DFT results

SrS2 (I4/mcm), P substituting for S, 1 in 16 by SevenNet-0 (machine-learned potential) => substitution energy 1.21 eV
In2AlAs3 (P3m1, trigonal), Se on the As site (site 5 of 6), 1 out of 24 by PET-OMat-S (machine-learned potential) => substitution energy -0.51 eV
TaNbC2 (R-3m, rhombohedral), P on the C site, 1 out of 14 by SCAN (remark: doubtful: it includes the strain energy of another functional's geometry) => substitution energy 1.57 eV
Au2P3 (C2/m, monoclinic), Ag on the Au site (2-fold site), 1 out of 12 by PBE => substitution energy 0.25 eV
Si2SnGe (Pmm2, orthorhombic), Sb on the Si site (next to 4 Sn), 1 out of 12 by r2SCAN+rVV10 (remark: doubtful: it includes the strain energy of another functional's geometry) => substitution energy 0.51 eV
CaNiZnP2 (I-4m2, tetragonal), Pt on the Ni site, 1 out of 5 by r2SCAN (remark: doubtful: it includes the strain energy of another functional's geometry) => substitution energy -0.21 eV
Sr2TiRuO6 (P4/mmm, tetragonal), Sc on the Sr site, 1 out of 8 by PBE => substitution energy 1.19 eV
ZrCl3 (P63/mcm), Hf substituting for Zr, 1 in 6 by LDA (remark: doubtful: it includes the strain energy of another functional's geometry) => substitution energy 0.21 eV
zincblende SiGe, As on the Ge site, 1 out of 16 by PBE => substitution energy 0.64 eV
wolframite-type manganese molybdate, Fe on the Mn site, 1 out of 4 by vdW-DF-C09 (remark: not the ground state; doubtful: it includes the strain energy of another functional's geometry) => substitution energy 1.04 eV
Hf5N5O2 (C2/m, monoclinic), Zr on the Hf site (next to 4 N and 2 O), 1 out of 15 by PBE (remark: doubtful) => substitution energy 0.13 eV
LiPd2Sn (Fm-3m, cubic), Au on the Li site, 1 out of 8 by PBEsol => substitution energy 0.99 eV
GeSi3C (P1, triclinic), B on the C site (next to 3 Ge and 1 Si), 1 out of 6 by PBEsol => substitution energy -0.74 eV
NbWS3Se (P3m1, trigonal), Fe on the Nb site, 1 out of 4 by PBE+D3(BJ) (remark: doubtful) => substitution energy 1.16 eV
K3NaCr2O8 (P-3m1, trigonal), Sr on the K site (14-fold site), 1 out of 6 by PBEsol (remark: doubtful: it includes the strain energy of another functional's geometry) => substitution energy -1.41 eV
InGa2PAs2 (Cm, monoclinic), Si on the P site, 1 out of 5 by WC (remark: doubtful: it includes the strain energy of another functional's geometry) => substitution energy 1.51 eV
Sc4In3N7 (C2/m, monoclinic), Cd on the In site (site 1 of 2), 1 out of 6 by PBE => substitution energy 1.56 eV
TaW2MoS8 (P-6m2, hexagonal), Te on the S site (site 4 of 4), 1 out of 24 by PET-OMAD-S (machine-learned potential) (remark: doubtful: it includes the strain energy of another functional's geometry) => substitution energy 1.46 eV
TaNbAsP (Imm2, orthorhombic), Si on the As site, 1 out of 9 by r2SCAN => substitution energy 0.97 eV
SnSi2CGe2 (P3m1, trigonal), Sb on the Ge site (next to 3 Si and 1 Sn), 1 out of 8 by PBEsol => substitution energy 0.97 eV
GeBi2Te4 (R-3m, rhombohedral), Al on the Ge site, 1 out of 4 by LDA => substitution energy -0.31 eV
Mg3Ni3As4 (R3m), Al substituting for Mg, 1 in 9 by PBEsol => substitution energy 0.66 eV
Zr2TaNb5N5 (Pmm2, orthorhombic), Sn on the Nb site (site 4 of 5), 1 out of 10 by PBEsol => substitution energy 3.89 eV
HfPN3 (Amm2), As substituting for P, 1 in 6 by PET-OMat-S (machine-learned potential) => substitution energy 2.55 eV
Pt3TeSe5 (P31m), Ag substituting for Pt, 1 in 9 by PBE (remark: doubtful: it includes the strain energy of another functional's geometry) => substitution energy 1.27 eV
Ba3Sc2S6 (Fmmm), Sr substituting for Ba (13-fold site), 1 in 9 by MACE-MPA-0+D3(BJ) (machine-learned potential) => substitution energy 0.35 eV
ferroelectric sodium nitrite, C on the O site, 1 out of 16 by r2SCAN => substitution energy 2.90 eV
GaAl2N3 (Cm, monoclinic), Hg on the Al site (site 4 of 4), 1 out of 12 by PBEsol => substitution energy 7.09 eV
HfTiN2 (P2/m), Pb substituting for Ti (site 2 of 2), 1 in 6 by MACE-MPA-0 (machine-learned potential) => substitution energy 7.15 eV
MoSeTe (P-6m2, hexagonal), Sb on the Te site, 1 out of 8 by PET-OMat-S+D3(BJ) (machine-learned potential) => substitution energy 0.80 eV
WMoS4 (P-3m1, trigonal), P on the S site (site 3 of 4), 1 out of 32 by PBE+D3(BJ) => substitution energy 1.83 eV
Hf2Ta3NbC6 (Pm, monoclinic), O on the C site (site 2 of 6), 1 out of 12 by PBEsol => substitution energy -3.06 eV